DFT results

amorphous InGaZnO₄ cooled from the melt at 270 K/ps, In atom (neighbours O at 2.02, 2.03, 2.04 and 2.06 Å; nearest metal In at 3.14 Å; 2.27 Å from the defect) at an O vacancy (charge +2; the missing O was bonded to 2 In, 1 Ga and 1 Zn; nearest metals In at 2.3 Å, Zn at 2.5 Å, In at 3.0 Å, Ga at 3.3 Å and Ga at 3.4 Å); HSE06 ΔSCF on r2SCAN geometries (remark: not checked against measurements; a learned potential made the glass; includes a lasting rearrangement of the glass; without the cell's charged background, about 0.2 eV higher per unit of positive charge); core-level In 3d binding-energy shift (relative to its element's mean in the defect-free film) 0.71 eV